First-principles data

Compound	Space group	System	Theory	Remark	Result
Hf2GaSb3	P-4m2	(111) surface	DFT (r2SCAN)	-	surface energy σ 1.0 J m-2
Ti2VO4	C2/m	-	r²SCAN+U, Reuss's bound at 300 K	-	B_Reuss at 300 K at the r2SCAN+U level 136.5 GPa
Au2GeF8	P-1	-	Boltzmann equation in r²SCAN+rVV10	-	fraction of the phonon thermal conductivity carried by interband tunneling at 300 K (r2SCAN BTE) 8.07 %; highest-to-lowest directional ratio of lattice thermal conductivity κ_l at 300 K obtained by solving the BTE with r2SCAN force constants 3.51; lowest directional κ_L at 300 K (r2SCAN, phonon BTE) 0.93 W m⁻¹ K⁻¹; average phonon broadening relative to mode frequency at 300 K from the BTE with the r2SCAN functional 2.61 %; average κ_lat (r2SCAN+vdW, 300 K) 2.42 W m⁻¹ K⁻¹
BaNi₈P₄	I4/m, No. 87	-	DFT (r2SCAN)	-	crystallographic density D_x 6.93 g/cm³; E_compound − E_competing phases 5 meV per atom; cohesive energy 4.74 eV atom⁻¹; Fermi-level density of states 0.57 per eV per atom
Ti4MoC4N	R-3m	-	r²SCAN+rVV10, for the best-conducting or the mean polarisation	above a zero of ε1 at 1.64 eV that is too damped to count	energy of the lowest-lying plasmon mode for the most conducting or the mean polarization 12.66 eV
CaEuTbNbO₆	P1̄, No. 2	-	DFT (r2SCAN)	-	atomic volume 14 Å3/atom
Ba2VN3	Cmce	-	r²SCAN+rVV10	-	bulk modulus K 84 GPa
Sc₄RuAl₃	P4/mmm, No. 123	-	DFT (r2SCAN)	-	shear modulus μ 57 GPa; E 143 GPa
Ir₃Se₈	R3̄, No. 148	-	optB86b-vdW	-	magnetic moment per atom 0.0 Bohr magnetons per atom
Zr3MoRuGa	P3m1	-	Meep, on r²SCAN	-	ER of the wire-grid polarizer (WGP) at 365 nm 37.4 dB; optical transmission through the wire-grid polarizer (WGP) at 365 nm 66 %
YSc2S4	Cmmm	spin-orbit: if heavy	DFT (r2SCAN)	-	ρ_ph(300 K) along the best-conducting direction (r2SCAN, SOC-corrected where applicable) 24.71 μΩ cm; r2SCAN electrical resistivity anisotropy ratio (max/min, including any SOC correction) 1.07; r2SCAN Ziman electron-phonon resistivity at 77 K, SOC-corrected where applicable 2.72 μΩ cm; phonon-limited TCR at 300 K (r2SCAN, including any SOC correction) 0.387 % per K; electron Drude lifetime τ_D at T = 300 K from r2SCAN, with spin–orbit correction if any 14.5 fs; plasma frequency (r2SCAN, with any SOC correction) 3.62 eV
hexagonal perovskite Ba₅Ta₄O₁₅	-	-	DFT (r2SCAN)	-	crystallographic density D_x 7.94 g/cm³; E_compound − E_competing phases -41 meV per atom; cohesive energy 6.84 eV atom⁻¹